{"formula": "Sc₂SrF₈", "sg": "C2/m, monoclinic", "case": "Tm_Sr", "xc": "r²SCAN with HSE06 band edges", "remark": "further charges may be stable", "unpaired electron count excluding 4f shells at charge +1": 0.00, "unpaired electron count excluding 4f shells at charge 0": 1}
{"formula": "Sr₆SeS₅", "sg": "C2/m, monoclinic", "case": "Nd_Sr, 4i position, fractional coordinates 0.25, 0, 0.75", "xc": "r²SCAN+rVV10 with HSE06 band edges", "remark": "further charges may be stable", "unpaired electron count excluding 4f shells at charge +1": 0.00, "unpaired electron count excluding 4f shells at charge 0": 1}
{"formula": "WLi₄O₅", "sg": "P1̄, triclinic", "case": "Tb_Li, 2i position, fractional coordinates 0.07, 0.19, 0.7", "xc": "r²SCAN with HSE06 band edges", "remark": "further charges may be stable", "unpaired electron count excluding 4f shells at charge +2": 0.00, "unpaired electron count excluding 4f shells at charge +1": 1, "unpaired electron count excluding 4f shells at charge -2": 0.00}
{"formula": "NaPr(SeO4)2", "sg": "P-1", "case": "Na on Pr's site", "xc": "r²SCAN with HSE06 band edges", "remark": "further charges may be stable", "unpaired electron count excluding 4f shells at charge -1": 1, "unpaired electron count excluding 4f shells at charge -2": 0.00}